HISS predicts that a (10-10) film of TaCrGe (film thickness ~12 Å, plane indexed on the ordered lattice) has a magnetic moment of 0.56 μB/atom.